TaFeP [#62]; r2SCAN meta-GGA; total magnetic moment per atom 0.00 Bohr magnetons per atom